DFT results

Formula  Space group  Functional  B_0 [GPa]
KPb7Mo8O32  P-4  r²SCAN  69
ZrNbC2  Fd-3m  r²SCAN  272
trigonal Hf1 Mg2  P3̄m1, #164  r²SCAN  59
orthorhombic Br1 Mg2 N1  Pna2₁, #33  r²SCAN  57
Gd4Lu2Al9SiO23N  C2  r²SCAN  188
hexagonal Ag1 Se7 Si1 Y3  P6₃, #173  r²SCAN+rVV10  64
orthorhombic Al4 Mn1 Ni3  Cmmm, #65  r²SCAN  141
tetragonal Ba1 Ge2 N1 Sc2 Th1  P4/nmm, #129  r²SCAN  59
tetragonal Co1 Fe1 Ga2  P4/mmm, #123  r²SCAN  161
tetragonal Al1 Fe4 Si3 Th4  P4mm, #99  r²SCAN  76
orthorhombic Au1 Pt3 S4  Cmmm, #65  r²SCAN  124
IrB2  C2/m  r²SCAN  291